First-principles data

Task: estimate the HSE06 ΔSCF on r²SCAN geometries result for the nearest metal to an H on metal at interstitial H (charge -1) in low-density amorphous structure of InGaZnO4 at 4.75 grams per cubic centimetre (remark: not checked against measurements; a learned potential made the glass; without the cell's charged background, about 0.2 eV higher per unit of positive charge; some sites aren't minima in HSE06; some sites include a lasting rearrangement of the glass; most sites probably have a lower form).
Answer: core-level Ga 2p binding-energy shift (relative to its element's mean in the defect-free film, mean over 15 sites where that is Ga) -0.32 eV, core-level Ga 2p binding-energy shift (relative to its element's mean in the defect-free film, lowest of 15 sites where that is Ga) -0.77 eV, core-level Ga 2p binding-energy shift (relative to its element's mean in the defect-free film, highest of 15 sites where that is Ga) -0.03 eV, core-level Ga 2p binding-energy shift (relative to its element's mean in the defect-free film, mean over the 11 sites where it's bonded to 3 O and 1 H) -0.32 eV, core-level Ga 2p binding-energy shift (relative to its element's mean in the defect-free film, mean over the 4 sites where it's bonded to 4 O and 1 H) -0.32 eV and core-level In 3d binding-energy shift (relative to its element's mean in the defect-free film, mean over 10 sites where that is In) -0.23 eV